Simulation summary

When VW2MoSi8 (space group P2/m, No. 10) (+2% equibiaxial strain in (010), other strain components zero) is calculated with PET-MAD-S 1.6 (machine-learned potential), the E(ε) − E(0) is 16.15 meV atom⁻¹ and the average in-plane normal stress (+ tensile, − compressive) is 9.408 GPa.
We ran PET-OMat-S (machine-learned potential) on MoRu (space group P-6m2) (at 5 GPa) and found that its volume per atom is 14 Å³/atom.